Q: What does PBEsol give for the band of the Si-O stretch of OH bonded to Si (mixed with the bend of OH bonded to Si; motion of the slab's own bonds; the higher in wavenumber of 2 such; one mode per cell) at the reacting site after the step O-Hf(C5H5)(NMe2)2* → O-HfH(C5H5)(NMe2)* + MeN=CH2 (earlier: HfCp(NMe2)3 binds at O-H and loses NMe2 as HNMe2) on α-cristobalite SiO2(101) surface with 4.9 single silanol groups per nm² (cell area 1.6 nm²) (remark: the product may have lower forms)?
A: The avg. bond length (stretching bonds) is 1.620 Å.

Task: estimate the r2SCAN+rVV10 result for the reaction GeH4(g) → GeH3* + H* (dissociative adsorption) at two top atoms that face each other across a trough (bare Si and bare Si) on otherwise H-covered Si(110) (1.25 nm² cell) (remark: this method missed its lab check on barriers; a barrierless path may exist; the saddle may be that of another motion).
Answer: energy barrier measured from the adsorbed state 0.02 eV, transition-state energy relative to the separated reactants -0.08 eV, Ea,rev 2.41 eV and overall reaction barrier, maximum energy rise from any state to a subsequent state 0.02 eV

Task: estimate the HSE06 on r2SCAN geometries result for Si_i at the 90° C-core Shockley partial in cubic silicon carbide (SiC) (space group F-43m) (Burgers vector 1/6⟨112⟩, line along ⟨110⟩, glide plane (111), core structure: glide set, with the double-period reconstruction, one defect per 12.3 Å of line) (remark: not checked against measurements; an electronic state is unsure).
Answer: stable q (core site, EF − EV = Eg/2) 1 e, most stable charge state in the bulk with the Fermi level at mid-gap 3 e, +2/+1 charge-state transition energy at the dislocation core, referenced to the bulk valence band edge 0.99 eV, +1/0 charge-state transition energy at the dislocation core, referenced to the bulk valence band edge 1.78 eV, 0/-1 charge-state transition energy at the dislocation core, referenced to the bulk valence band edge 2.04 eV and ε(+3/+2) − E_VBM in the bulk 1.75 eV

Q: What does harmonic transition-state theory on optB88-vdW//rev-vdW-DF2 give for the reaction Ir(EtCp)(cod)* → Ir(cyclo[C(CHCH3)CHCHCHCH])(cod)* + H* on Al/Ir-terminated IrAl(110) (cod: 1,5-cyclooctadiene) (remark: the same calculation in rev-vdW-DF2 missed its lab check on barriers; an adsorbate's ring lies on the surface, and has nearly left its metal)?
A: The common logarithm of the rate constant of the back reaction in s⁻¹ per site, at 300 °C and unit coverages is -5.5.

Q: What does r2SCAN give for Ru diffusion along the symmetrical [1-10] tilt boundary (Σ = 3, (111) boundary plane) in face-centred cubic Ir (remark: this method missed its lab check)?
A: The Em of the substitutional Ru–Ir vacancy pair along [1-10] is 2.40 eV and the Em of the substitutional Ru–Ir vacancy pair along [11-2] is 2.40 eV.

Task: estimate the PBEsol result for the band of the bend of OH bonded to Ga and In (mixed with the bend of OH bonded to Ga; the lower in wavenumber of 2 such; one mode per cell) at the reacting site after the step O-AlCl2* + H2O → O-AlCl(OH)* + HCl (earlier: AlCl3 monomer binds at O-H and loses Cl as HCl) on amorphous InGaZnO4 surface with 6.9 OH groups per nm² (cell area 1.2 nm²) (remark: not checked against measurements; one small patch, and a learned potential made the glass; the product may have lower forms).
Answer: surface-normal component of the infrared intensity per cell 1.3 km/mol

Task: estimate the RPBE//rev-vdW-DF2 result for the reaction TiCl4(g) + 8 SiH2I2(g) → TiSi2(s) + 4 SiI4(g) + 2 SiCl2(g) + 8 H2(g) (remark: this method missed its lab check, putting depositions too far uphill).
Answer: reaction energy without zero-point or thermal corrections 3.46 eV, Gibbs reaction energy at 200 °C, all gases at 1 bar each 1.03 eV, Gibbs reaction energy at 300 °C, all gases at 1 bar each 0.60 eV and Gibbs reaction energy at 400 °C, all gases at 1 bar each 0.15 eV

Q: What does HSE06 give for a regular In-O bond near the interface of Al2O3 on In-terminated InP(001) (0.5 Å into the amorphous Al2O3 from interface 1, the upper cation-terminated (001) face of InP against Al2O3, total charge 0, reaction: In-O + H2 → In-H + H-O) (remark: one path at one site in one model; the bonds that change differ from those named; may include a change elsewhere in the stack; not checked against measurements)?
A: The energy of the initial state with respect to the neutral site plus free H2 is 0.62 eV and the relative energy of the transition state (zero: separated neutral site and H2 gas molecule) is 0.91 eV.